DFT results

Crystal	Functional	Remark	Result
amorphous B0.55Ca0.45O1.275	r2SCAN+rVV10	a learned potential made the glass; this method failed its lab check; its conductivities tend to be low	harmonic (Allen-Feldman) thermal conductivity at 600 K 0.820 W/mK
amorphous Hf–Si–O (16.7 at.% Hf, 16.7 at.% Si and 66.7 at.% O)	r2SCAN+rVV10	a learned potential made the glass; this method failed its lab check; its conductivities tend to be low	harmonic (Allen-Feldman) thermal conductivity at 600 K 0.703 W/mK
amorphous Si58H17N15O10 at 2.235 g/cm³	r2SCAN+rVV10	a learned potential made the glass; this method failed its lab check; its conductivities tend to be low	harmonic (Allen-Feldman) thermal conductivity at 100 K 0.356 W/mK; harmonic (Allen-Feldman) thermal conductivity at 150 K 0.478 W/mK; harmonic (Allen-Feldman) thermal conductivity at 200 K 0.552 W/mK; harmonic (Allen-Feldman) thermal conductivity at 250 K 0.598 W/mK; harmonic (Allen-Feldman) thermal conductivity at 400 K 0.664 W/mK; harmonic (Allen-Feldman) thermal conductivity at 500 K 0.684 W/mK
amorphous Ge47S29Te24	r2SCAN+rVV10	a learned potential made the glass; this method failed its lab check; its conductivities tend to be low	harmonic (Allen-Feldman) thermal conductivity at 100 K 0.166 W/mK; harmonic (Allen-Feldman) thermal conductivity at 150 K 0.178 W/mK; harmonic (Allen-Feldman) thermal conductivity at 200 K 0.183 W/mK; harmonic (Allen-Feldman) thermal conductivity at 250 K 0.186 W/mK; harmonic (Allen-Feldman) thermal conductivity at 400 K 0.189 W/mK; harmonic (Allen-Feldman) thermal conductivity at 500 K 0.190 W/mK